Computed values

Task: estimate the r2SCAN meta-GGA result for Ta2MoOs in Fm-3m.
Answer: second-order elastic constant C44 119.7 GPa, Poisson's ratio νH in the Hill approximation 0.281, longitudinal wave speed cL in a polycrystal 5.338 km/s, transverse sound velocity vt of the polycrystalline aggregate 2.945 km/s and elastic-constant Debye temperature TD 385.7 K

Task: estimate the HSE06 hybrid DFT result for Pt2CuAl4 in R-3m (remark: doubtful: it includes the strain energy of another functional's geometry).
Answer: E_f -0.9 eV atom⁻¹